Computed values

formula	space group	case	functional	remark	result
the aqueous oxidation of the Si-Ge bond of SiH2(GeH3)-GeH3 (a cluster model of SiGe) by H2O2 with F⁻	-	3 further explicit waters, etchant at 1 mol/L, its parts already together, multistep oxidation	PBE0-D3(BJ)/SMD//B3LYP-D4	this method missed its lab check; the change with temperature is unreliable; ωB97M-V's barriers for Ge and SiGe are far above those from measured etch rates	log10 of the Eyring rate constant per bond (s⁻¹) at 80 °C and 1 M preassociated etchant -2.4
a-In–Ga–Zn–O with cation ratio In:Ga:Zn = 3:1:1	-	O atom (bonded to 3 In and 1 Zn; 3.00 Å from the defect) at interstitial H (charge -1; as H on metal; nearest metals Zn at 1.7 Å, In at 1.9 Å, Zn at 2.5 Å, Ga at 3.0 Å and In at 3.1 Å)	r²SCAN	not checked against measurements; a learned potential made the glass; usually not the lowest form at this charge; without the cell's charged background, about 0.2 eV higher per unit of positive charge; with the core hole its sign may differ	initial-state oxygen 1s core-electron binding energy minus its mean value in the film without defects 0.00 eV; O 1s binding energy shift in the initial-state approximation, relative to the same atom without the defect -0.21 eV
sublimation Ga3(C6H14Sb)3(Me)6(s) → Ga3(C6H14Sb)3(Me)6(g) (C6H14Sb has SMILES C[CH](C)[Sb-][CH](C)C)	-	molecular solid, P21/c, 4 f.u. per primitive cell	r²SCAN-D4//rev-vdW-DF2	the same calculation in rev-vdW-DF2 missed its lab check on differences between like compounds	static sublimation energy without vibrational contributions 142.7 kJ/mol; enthalpy of sublimation at 298 K, estimated as the static sublimation energy minus 2RT 137.7 kJ/mol; ΔE_disp (D4 part of the static sublimation energy) 107.2 kJ/mol
zinc-blende gallium(III) arsenide	-	point defect Zn_i, N_defect = 1e20 cm^-3, charge state +2, free-carrier scattering omitted	PBEsol (partly with r²SCAN force constants) + T-matrix and Boltzmann transport	the same calculation in r2SCAN missed its lab check on dopants that give free carriers; the defect's scattering is probably a little low	phononic thermal conductivity k_ph at 200 K 29.8 W/mK; phononic thermal conductivity k_ph at 400 K 16.5 W/mK; phononic thermal conductivity k_ph at 600 K 11.5 W/mK
Al5W	P6322	Al excess of 0.2 at.%	PBEsol + transition-state theory with r²SCAN vibrations	the same calculation in r2SCAN missed its lab check on diffusion in compounds; a lower path may exist	Arrhenius activation energy of the c-axis mass-transport diffusion coefficient of complete formula units (not a tracer coefficient) at 300 °C 4.99 eV; log10 of the mass-transport (not tracer) diffusion coefficient of whole formula units in cm²/s at 100 °C along the c axis -68.6; log10 of the mass-transport (not tracer) diffusion coefficient of whole formula units in cm²/s at 300 °C along the c axis -45.1; log10 of the mass-transport (not tracer) diffusion coefficient of whole formula units in cm²/s at 400 °C along the c axis -38.6
MoF* on F-precovered Mo(110), 10.7 F nm⁻²	-	supercell area of 1.12 nm²	RPBE//rev-vdW-DF2	the same calculation in rev-vdW-DF2 missed its lab check on clean surfaces; the layer rearranges into a higher form than its reference, and a lower one may exist; the layer has a lower arrangement that the search missed	formation energy, ΔE_form, using solid Mo, HF gas and H2 gas as references 0.41 eV; adsorption energy penalty vs. the clean surface (positive = weaker binding) 0.76 eV
a-InGaO (In:Ga = 1:1)	-	O atom (bonded to 2 In and 2 Ga at 1.85 to 2.35 Å), pristine, quenched model 2	r²SCAN with semicore states	such values missed their lab check; a learned potential made the glass	¹⁷O quadrupolar coupling constant C_Q -2.04 MHz
gas-phase reaction SbH2(nPr) → SbH3 + propene	-	-	ωB97M(2)//PBE0-D3(BJ)	not checked against measurements	single-step enthalpy barrier at 298 K 253.0 kJ/mol